First-principles data

DFT-PBE predicts that GeSi₃O₈ (Immm, orthorhombic) (shear strain of +2.25% between the [010] and [100] directions) has an energy relative to the unstrained structure of 2.818 meV/atom and a shear component of the stress tensor of 4.717 GPa. DFT-PBEsol gives InScN₂ (P4/mmm, tetragonal) (with the lattice vectors of YScN₂) a lowest zone-center optical phonon frequency (negative if imaginary) of 82.09 1/cm. vdW-DF-cx predicts that CoAgSn₈ (C222, orthorhombic) has a mean atomic volume of 24.3 Å³ per atom. DFT (r2SCAN) predicts that zircon-type ThGeO₄ (under uniaxial strain of -3% in the [100] direction) has an energy relative to the unstrained structure of 10.96 meV/atom and a σ_uniaxial (tensile > 0) of -8.302 GPa. DFT-PBE predicts that Bi₂PbTiO₆ (Pmm2, orthorhombic) has an electron effective mass m* of 0.61 m₀. DFT-PBEsol gives Si₅C (I4̄m2, tetragonal) a mean atomic volume of 16.3 Å³ per atom. DFT (r2SCAN) predicts that PbGe₂SiO₈ (Cmm2, orthorhombic) has a calculated minimum direct band gap of 1.404 eV. SevenNet-0 (machine-learned potential) gives InLi3O2 (Cmce) (remark: doubtful: it relaxed to a cell whose proportions differ from the given one's by over 8%) a mean atomic volume of 13.6 Å³ per atom.